Computed values

1. olivine-type NaLuSiO<sub>4</sub>, evaluated at temperature T = 600 K: r²SCAN wavenumber below which vibrational modes carry 50% of the heat current 59 cm-1, wavenumber below which vibrational modes carry 90% of the heat current 180 cm-1
2. LiNdTiO<sub>4</sub> (P4/nmm), evaluated at temperature T = 600 K: r²SCAN wavenumber below which vibrational modes carry 50% of the heat current 82 cm-1, wavenumber below which vibrational modes carry 90% of the heat current 417 cm-1
3. Na<sub>2</sub>NpPuN<sub>4</sub> (P2/m), evaluated at temperature T = 300 K: r²SCAN wavenumber below which vibrational modes carry 50% of the heat current 70 cm-1, wavenumber below which vibrational modes carry 90% of the heat current 168 cm-1
4. YBO<sub>3</sub> (yttrium borate) (Cmcm), evaluated at temperature T = 600 K: r²SCAN wavenumber below which vibrational modes carry 50% of the heat current 81 cm-1, wavenumber below which vibrational modes carry 90% of the heat current 257 cm-1
5. CdI2-type vanadium diiodide, evaluated at temperature T = 300 K: r²SCAN+U+rVV10 wavenumber below which vibrational modes carry 50% of the heat current 52 cm-1, wavenumber below which vibrational modes carry 90% of the heat current 77 cm-1
6. MgP (P4<sub>2</sub>/mnm), evaluated at temperature T = 300 K: r²SCAN wavenumber below which vibrational modes carry 50% of the heat current 75 cm-1, wavenumber below which vibrational modes carry 90% of the heat current 187 cm-1
7. ZnMn<sub>2</sub>GeO<sub>6</sub> (R3), evaluated at temperature T = 600 K: r²SCAN+U wavenumber below which vibrational modes carry 50% of the heat current 65 cm-1, wavenumber below which vibrational modes carry 90% of the heat current 205 cm-1
8. sarcopside Fe3(PO4)2 (P21/c), at 300 K: r²SCAN+U wavenumber below which vibrational modes carry 50% of the heat current 62 cm-1, wavenumber below which vibrational modes carry 90% of the heat current 160 cm-1
9. Mg2FeNbO6 (R3), at 300 K: r²SCAN+U wavenumber below which vibrational modes carry 50% of the heat current 81 cm-1, wavenumber below which vibrational modes carry 90% of the heat current 178 cm-1
10. α-thorium(IV) chloride, evaluated at temperature T = 600 K: r²SCAN+rVV10 wavenumber below which vibrational modes carry 50% of the heat current 29 cm-1, wavenumber below which vibrational modes carry 90% of the heat current 82 cm-1
11. NbAs (I41md), at 600 K: r²SCAN wavenumber below which vibrational modes carry 50% of the heat current 129 cm-1, wavenumber below which vibrational modes carry 90% of the heat current 206 cm-1
12. Na<sub>1.5</sub>Li<sub>1.5</sub>ScF<sub>6</sub> garnet, evaluated at temperature T = 300 K: r²SCAN wavenumber below which vibrational modes carry 50% of the heat current 43 cm-1, wavenumber below which vibrational modes carry 90% of the heat current 418 cm-1
13. Ti2Se (Pnma), at 300 K: r²SCAN wavenumber below which vibrational modes carry 50% of the heat current 73 cm-1, wavenumber below which vibrational modes carry 90% of the heat current 157 cm-1
14. CuNb(PO<sub>4</sub>)<sub>2</sub> (P2<sub>1</sub>/m), evaluated at temperature T = 600 K: r²SCAN wavenumber below which vibrational modes carry 50% of the heat current 52 cm-1, wavenumber below which vibrational modes carry 90% of the heat current 235 cm-1
15. PbCuP<sub>2</sub>O<sub>7</sub> (P2<sub>1</sub>/c), evaluated at temperature T = 300 K: r²SCAN wavenumber below which vibrational modes carry 50% of the heat current 37 cm-1, wavenumber below which vibrational modes carry 90% of the heat current 249 cm-1
16. CsYHgSe3 (Cmcm), at 300 K: r²SCAN+rVV10 wavenumber below which vibrational modes carry 50% of the heat current 32 cm-1, wavenumber below which vibrational modes carry 90% of the heat current 104 cm-1
17. MnThTe3 (Cmcm), at 300 K: r²SCAN+rVV10 wavenumber below which vibrational modes carry 50% of the heat current 39 cm-1, wavenumber below which vibrational modes carry 90% of the heat current 102 cm-1
18. ZnScCrO<sub>4</sub> (Imma), evaluated at temperature T = 300 K: r²SCAN+U wavenumber below which vibrational modes carry 50% of the heat current 70 cm-1, wavenumber below which vibrational modes carry 90% of the heat current 209 cm-1
19. SrBiSbO<sub>6</sub> (P-31c), evaluated at temperature T = 300 K: r²SCAN wavenumber below which vibrational modes carry 50% of the heat current 57 cm-1, wavenumber below which vibrational modes carry 90% of the heat current 127 cm-1
20. barytocalcite Ba<sub>0.5</sub>Ca<sub>0.5</sub>CO<sub>3</sub>, evaluated at temperature T = 300 K: r²SCAN wavenumber below which vibrational modes carry 50% of the heat current 48 cm-1, wavenumber below which vibrational modes carry 90% of the heat current 206 cm-1
21. LiInW2O8 (C2/c), at 300 K: r²SCAN wavenumber below which vibrational modes carry 50% of the heat current 55 cm-1, wavenumber below which vibrational modes carry 90% of the heat current 240 cm-1
22. AlMoO<sub>3</sub> (P2<sub>1</sub>/m), evaluated at temperature T = 300 K: r²SCAN+U wavenumber below which vibrational modes carry 50% of the heat current 76 cm-1, wavenumber below which vibrational modes carry 90% of the heat current 200 cm-1
23. tetragonal Ba<sub>2</sub>CoSi<sub>2</sub>O<sub>7</sub>, evaluated at temperature T = 300 K: r²SCAN+U wavenumber below which vibrational modes carry 50% of the heat current 41 cm-1, wavenumber below which vibrational modes carry 90% of the heat current 140 cm-1
24. GaGeS (R-3m), evaluated at temperature T = 300 K: r²SCAN+rVV10 wavenumber below which vibrational modes carry 50% of the heat current 67 cm-1, wavenumber below which vibrational modes carry 90% of the heat current 119 cm-1